formula & space group & system & method & remark & result \\
\hline
monoclinic hafnium oxide & - & defect pair of S substituting for O and a missing O atom, charge -2, on the O site with 3 Hf at 2.04 to 2.14 Å, atom: S with 4 Hf at 2.39 to 2.50 Å and 6 O at 2.54 to 3.04 Å, part of the defect & PBEsol ΔSCF on r2SCAN geometries & such values missed their lab check, which had only other elements & core-level S 2p binding-energy shift (relative to S on O's site at charge 0) -0.29 eV \\
zinc-blende ZnS & F-43m & Na on Zn's site next to Na on Zn's site, charge 0, atom: S with 1 S at 2.10 Å, 2 Zn at 2.40 Å and 1 Na at 2.61 Å, 2.1 Å from the defect & r2SCAN ΔSCF & such values missed their lab check, which had only other elements & core-level S 2p binding-energy shift (relative to the perfect crystal) 1.05 eV; initial-state part of the S 2p shift (relative to the perfect crystal) 0.99 eV; final-state (screening) part of the S 2p shift (relative to the perfect crystal) 0.06 eV \\
monoclinic gallium oxide & - & defect pair of N substituting for O and S substituting for O, charge +1, on the O site with 3 Ga at 1.84 to 1.94 Å, atom: S with 1 N at 1.73 Å and 3 Ga at 2.26 to 2.31 Å, part of the defect & r2SCAN ΔSCF & such values missed their lab check, which had only other elements & core-level S 2p binding-energy shift (relative to S on O's site at charge 0) 2.87 eV; initial-state part of the S 2p shift (relative to S on O's site at charge 0) 2.83 eV; final-state (screening) part of the S 2p shift (relative to S on O's site at charge 0) 0.04 eV \\
alpha-quartz silica & - & defect pair of Hf substituting for Si and S substituting for O, charge 0, atom: S with 1 Si at 2.05 Å and 1 Hf at 2.37 Å, part of the defect & PBEsol ΔSCF on r2SCAN geometries & such values missed their lab check, which had only other elements & core-level S 2p binding-energy shift (relative to S on O's site at charge 0) -0.46 eV \\
diamond-cubic germanium & Fd-3m, No. 227 & defect pair of C at a substitutional site and S at a substitutional site, at the measured lattice, charge 0, atom: S with 3 Ge at 2.40 Å, part of the defect & r2SCAN ΔSCF & such values missed their lab check, which had only other elements; one k-point can split like atoms by about 0.3 eV & core-level S 2p binding-energy shift (relative to S on Ge's site at charge 0) 0.25 eV; initial-state part of the S 2p shift (relative to S on Ge's site at charge 0) 0.17 eV; final-state (screening) part of the S 2p shift (relative to S on Ge's site at charge 0) 0.08 eV \\
CuAu-I ordered In0.5Ga0.5As & P-4m2, No. 115 & defect pair of Be substituting for Ga and S substituting for As, In and Ga in alternate (001) planes (the real alloy is mostly random), charge 0, atom: S with 1 Be at 2.31 Å, 1 Ga at 2.51 Å and 2 In at 2.64 Å, part of the defect & HSE06 ΔSCF on r2SCAN geometries & such values missed their lab check, which had only other elements; one k-point can split like atoms by about 0.3 eV & core-level S 2p binding-energy shift (relative to S on As's site at charge +1) -0.25 eV \\
2H-MoS2 & P63/mmc & vacancy of Mo next to interstitial H, 2H polytype, at the measured lattice, charge -3, atom: S with 2 Mo at 2.35 to 2.36 Å, 2.5 Å from the defect & r2SCAN ΔSCF & such values missed their lab check, which had only other elements; an unsure alignment & core-level S 2p binding-energy shift (relative to the perfect crystal) -2.42 eV; initial-state part of the S 2p shift (relative to the perfect crystal) -2.17 eV \\
4H-silicon carbide & - & defect pair of As substituting for Si and S substituting for C, 4H polytype, charge +1, on the Si site with 4 C at 1.89 to 1.90 Å and the C site with 4 Si at 1.88 to 1.90 Å, atom: S with 3 Si at 2.14 Å and 1 As at 2.67 Å, part of the defect & HSE06 ΔSCF on r2SCAN geometries & such values missed their lab check, which had only other elements & core-level S 2p binding-energy shift (relative to S on C's site at charge +2) -1.26 eV \\
2H-tungsten disulfide & P63/mmc, No. 194 & defect pair of Nb substituting for W and a missing W atom, 2H polytype, at the measured lattice, charge -1, atom: S with 1 W at 2.36 Å and 1 Nb at 2.40 Å, 2.4 Å from the defect & HSE06 ΔSCF on r2SCAN geometries & such values missed their lab check, which had only other elements & core-level S 2p binding-energy shift (relative to the perfect crystal) -1.92 eV \\